Computed values

When C2/m MgV2O6(001) on P42/mnm TiO2(101) is calculated with r2SCAN+rVV10 with HSE06 band edges, the hole barrier from MgV2O6 into TiO2 is -1.53 eV and the electron barrier from TiO2 into MgV2O6 is -0.921 eV.
When cubic IrAs3 (100)/cubic NaCl (100) is calculated with r2SCAN+rVV10 with HSE06 band edges, the hole barrier from IrAs3 into NaCl is 2.79 eV and the electron barrier from NaCl into IrAs3 is -3.17 eV.